Computed values

triclinic C$_{12}$H$_4$I$_4$O$_2$S$_4$ (P$\bar{1}$), under an applied pressure of 4.5 GPa
functional: DFT-LDA
calculated band gap: 0.0 eV

tetragonal FeCo$_4$Sn$_5$ (P4/mmm)
functional: r2SCAN+rVV10
calculated band gap: 0.0 eV

SrO (P63/mmc), +2% biaxial strain in the (11-20) plane, other dimensions held
functional: HSE
calculated band gap: 4.3 eV
observed: unstrained SrO (rock-salt, Fm-3m): band gap 5.9 eV

half-Heusler YNiBi (F$\bar{4}$3m)
functional: GW (G0W0@PBE)
remark: doubtful: the step to a band edge, which was taken from another method's bands, may not hold here
calculated band gap: 0.6 eV